Calculations on a neutral indium vacancy (VIn) (site 2 of 6) in In6AlSb7 [P1] (28-atom cell, from the pure elements) with optB88-vdW (remark: doubtful) yield a defect formation enthalpy ΔH_f of 2.11 eV.
Calculations on neutral aluminum on the phosphorus site (AlP) in Ga2Al3PAs4 [R3m] (70-atom cell, from the pure elements) with HSE06 yield a defect formation enthalpy ΔH_f of 3.34 eV.
Calculations on neutral tin on the rhodium site (SnRh) in BaRhIrSn2 [P4/nmm] (30-atom cell, from the pure elements) with MS-PBEl (remark: doubtful: it includes the strain energy of another functional's geometry) yield a defect formation enthalpy ΔH_f of 0.87 eV.
Calculations on neutral antimony on the tantalum site (SbTa) in Zr5TaSb2 [C2/c] (32-atom cell, from the pure elements) with r²SCAN yield a defect formation enthalpy ΔH_f of -2.09 eV.
With SG4, we obtain for a neutral fluorine interstitial (F_i) in Pb8S3Se3Te2 [Pm] (32-atom cell, from the pure elements) (remark: doubtful: it includes the strain energy of another functional's geometry) a defect formation enthalpy ΔH_f of -1.94 eV.
With r²SCAN, we obtain for a neutral gallium vacancy (VGa) (site 3 of 3) in YFe6Ga6 [Immm] (26-atom cell, from the pure elements) a defect formation enthalpy ΔH_f of 2.65 eV.
Calculations on a neutral selenium vacancy (VSe) (site 5 of 6) in W3ReS2Se6 [Pm] (24-atom cell, from the pure elements) with optB88-vdW (remark: doubtful: it includes the strain energy of another functional's geometry) yield a defect formation enthalpy ΔH_f of 2.14 eV.
Calculations on a neutral zinc vacancy (VZn) (5-fold site) in Ba2MgZn3Al4 [P-4m2] (30-atom cell, from the pure elements) with PET-MAD-S 1.6 (machine-learned potential) yield a defect formation enthalpy ΔH_f of 1.26 eV.
Calculations on a neutral calcium vacancy (VCa) in Ca2Mg5Y [I4/mmm] (32-atom cell, from the pure elements) with MACE-MPA-0 (machine-learned potential) yield a defect formation enthalpy ΔH_f of 1.16 eV.
Calculations on a neutral Pt vacancy in ScHf2Pt2 [P4/mbm] (30-atom cell, from the pure elements) with PBEsol yield a defect formation enthalpy ΔH_f of 3.37 eV.
Calculations on a neutral Nb vacancy in a sheet of Nb3Br8 (33-atom cell, Br-rich) with PET-OMat-S (machine-learned potential) yield a defect formation enthalpy ΔH_f of -2.20 eV.
Calculations on neutral cadmium on the tellurium site (CdTe) (site 1 of 2) in Cd4Se3Te [P3m1] (48-atom cell, from the pure elements) with r2SCAN+D3(BJ)-ATM (remark: doubtful: it includes the strain energy of another functional's geometry) yield a defect formation enthalpy ΔH_f of 3.21 eV.
Calculations on a neutral tin vacancy (VSn) (next to 6 Cu and 2 Ni) in AgCuNiSn [R-3m] (32-atom cell, from the pure elements) with r2SCAN+rVV10 (remark: doubtful) yield a defect formation enthalpy ΔH_f of 0.56 eV.
With HSE06, we obtain for a neutral yttrium vacancy (VY) in YMnCo4 [F-43m] (24-atom cell, from the pure elements) (remark: doubtful: it includes the strain energy of another functional's geometry) a defect formation enthalpy ΔH_f of 1.97 eV.
Calculations on a neutral aluminum vacancy (VAl) (site 2 of 2) in Sr3Al2Hf3O12 [R3] (40-atom cell, from the pure elements) with MACE-MPA-0 (machine-learned potential) yield a defect formation enthalpy ΔH_f of 8.34 eV.
Calculations on a neutral W vacancy (site 1 of 4) in Ta2W9Mo [I4/mmm] (24-atom cell, from the pure elements) with HSE06 (remark: doubtful: it includes the strain energy of another functional's geometry) yield a defect formation enthalpy ΔH_f of 4.25 eV.
With vdW-DF2, we obtain for neutral tin on the germanium site (SnGe) (next to 3 Si and 1 Sn) in Sn2Si4C3Ge3 [P1] (24-atom cell, from the pure elements) (remark: doubtful: it includes the strain energy of another functional's geometry) a defect formation enthalpy ΔH_f of 1.55 eV.
Calculations on a neutral oxygen vacancy (Vac_O) (next to 1 V) in Y2VAsO8 [I-4m2] (36-atom cell, from the pure elements) with HSE06 (remark: doubtful: it includes the strain energy of another functional's geometry) yield a defect formation enthalpy ΔH_f of 5.20 eV.
Calculations on a neutral Sb vacancy in Y4SbBi3 [P2/c] (32-atom cell, from the pure elements) with HSE06 (remark: doubtful: it includes the strain energy of another functional's geometry) yield a defect formation enthalpy ΔH_f of 3.62 eV.
Calculations on neutral selenium on the tellurium site (SeTe) (site 3 of 5) in Zn8Se3Te5 [Cm] (32-atom cell, from the pure elements) with PBEsol yield a defect formation enthalpy ΔH_f of -0.50 eV.
With PBEsol, we obtain for a neutral Cu-on-In antisite in CuInS2 [R3m] (28-atom cell, from the pure elements) a defect formation enthalpy ΔH_f of 0.16 eV.
With r²SCAN, we obtain for a neutral W vacancy in WPd2 [Immm] (27-atom cell, Pd-rich) a defect formation enthalpy ΔH_f of 1.53 eV.
With GAM, we obtain for a neutral zirconium vacancy (VZr) (13-fold site) in Zr4RuPd [P4/mmm] (24-atom cell, from the pure elements) a defect formation enthalpy ΔH_f of 5.03 eV.
Calculations on a neutral Cu vacancy (site 2 of 3) in NiCu3 [C2/m] (32-atom cell, Ni-rich) with PBEsol yield a defect formation enthalpy ΔH_f of 1.50 eV.